monoclinic Ti$_{2}$CPb [C2/m, monoclinic] | HSE06 | atomic volume 16 Å^3/atom